Calculated properties

crystal & symmetry & system & theory & remark & result & lab value \\
\hline
As$_{2}$Li$_{4}$Mg & R$\bar{3}$m & - & HSE06+D3 & - & computed direct band gap 1.89 eV; computed E$_{g}$^SOC 0.96 eV; ρ 3.23 g/cc; energy relative to the most stable decomposition products 45 meV per atom & - \\
Co2Ir3 & P63/mmc & (0001) surface & RPBE & on (0001), nearest to Ir & RPBE energy barrier for dissociative chemisorption of H$_{2}$(g) 0.26 eV; DFT-RPBE transition state energy for dissociative chemisorption of H$_{2}$ 0.26 eV & - \\
BInZr & P$\bar{3}$m1 & - & r²SCAN+rVV10 & - & ρ 7.19 g/cc; energy relative to the most stable decomposition products 120 meV per atom; E$_{coh}$ 5.59 eV/atom; density of states at the Fermi energy 0.63 per eV per atom & - \\
Mg$_{3}$O$_{9}$Sc$_{4}$ & C2/m & - & PBEsol & - & ρ 3.87 g/cc; energy relative to the most stable decomposition products 100 meV per atom & - \\
Cr$_{3}$In$_{2}$O$_{12}$ & R$\bar{3}$ & - & HSE06 & - & computed electronic band gap 3.9 eV & - \\
CoSi$_{3}$Zr$_{3}$ & Cmcm & - & r2SCAN & - & B$_{0}$ 164 GPa & - \\
CaBePF & P4/nmm & - & derived from a search for surface states (r²SCAN) & - & surface-to-bulk band gap ratio (semilocal DFT) 95 % & - \\
ThCoGe2 & Cmcm & - & r2SCAN & - & B$_{0}$ 132 GPa & - \\
AlOsNF6 & C2/m & - & r²SCAN+rVV10 & - & cell volume per atom 15 Å³/atom & - \\
ordered Hf$_{0.5}$Ti$_{0.5}$O$_{2}$ & P$\bar{1}$ & (0 0 1)-oriented surface & r2SCAN & - & r2SCAN molecular adsorption energy of H$_{2}$ -0.07 eV & - \\
CuVO4 & C2/c & - & r²SCAN+U & - & cell volume per atom 15 Å³/atom & - \\
AsHf$_{6}$Sc$_{3}$Te$_{23}$Ti$_{3}$ & P31m & - & r2SCAN & - & ρ 6.19 g/cc; energy relative to the most stable decomposition products 92 meV per atom; E$_{coh}$ 4.23 eV/atom; density of states at the Fermi energy 0.33 per eV per atom & - \\
Ba$_{5}$Mn$_{5}$O$_{48}$S$_{12}$Tl$_{2}$ & P2 & - & r²SCANh & - & electronic band gap (r2SCANh hybrid meta-GGA) 2.26 eV & - \\
ordered Sn$_{0.25}$Ge$_{0.75}$O$_{2}$ & Cmmm & (1 1 0)-oriented surface & r2SCAN & - & surface energy γ 1.2 J/m^2 & - \\
MnN & P4 & - & r2SCAN & - & net magnetic moment μ 0.1 μB per atom & - \\
GdAl23GeSi5O48 & Pm & - & r2SCAN & - & formation energy per atom -3.1 eV/atom & - \\
BaCuGa & C2/m & - & r2SCAN & - & B$_{0}$ 34 GPa & - \\
Lu6Nb6C11 & C2/m & - & r2SCAN & - & B$_{0}$ 193 GPa & - \\
cubic AgBiCl$_{6}$Cs$_{2}$ & - & - & HSEsol & - & net magnetic moment μ 0.0 μB per atom & - \\
Pt7AuSb16 & R-3 & - & r²SCAN+rVV10 & - & formation energy per atom -0.5 eV/atom & - \\
B$_{2}$C$_{4}$Sc$_{2}$Ti$_{3}$ & P6$_{3}$/mmc & (10$\bar{1}$0)-oriented surface & r2SCAN & - & surface energy γ 2.7 J/m^2 & - \\
CoCsP$_{2}$Se$_{2}$Zr$_{3}$ & P3m1 & - & r2SCAN & the magnetic order is undecided & net magnetic moment μ 0.0 μB per atom & - \\
O$_{5}$Sb$_{2}$ & C222$_{1}$ & - & HSE06 & - & net magnetic moment μ 0.0 μB per atom & - \\
antifluorite Li$_{2}$Te & Fm$\bar{3}$m & - & HSE06 & - & computed electronic band gap 3.2 eV & - \\
Ga$_{3}$VZn$_{3}$ & R$\bar{3}$m & (20$\bar{2}$5)-oriented surface & r2SCAN & - & surface energy γ 1.2 J/m^2 & - \\
CaClFKNSr & P3m1 & - & r2SCAN & - & ρ 3.21 g/cc; E$_{coh}$ 4.08 eV/atom & - \\
CFe$_{2}$SiU & Cmcm & - & r2SCAN & - & formation energy per atom -0.3 eV/atom & - \\
Os$_{3}$Si$_{4}$WY$_{2}$ & C222 & - & r2SCAN & - & cell volume per atom 17 Å³/atom & - \\
Ca$_{2}$HfO$_{4}$ & Pbam & - & HSE06 & - & cell volume per atom 13 Å³/atom & - \\
CsCl-type BeCo & - & - & r2SCAN & - & ρ 6.62 g/cc; E$_{coh}$ 4.44 eV/atom; density of states at the Fermi energy 0.848 per eV per atom & density = 6.307 g/cm³ (X-ray density) \\
Ni$_{3}$O$_{12}$VW$_{2}$ & P2/c & - & r2SCAN & - & B$_{0}$ 167 GPa & - \\
Ga2SiO5 & C2/m & - & HSE06 & - & computed electronic band gap 4.6 eV & - \\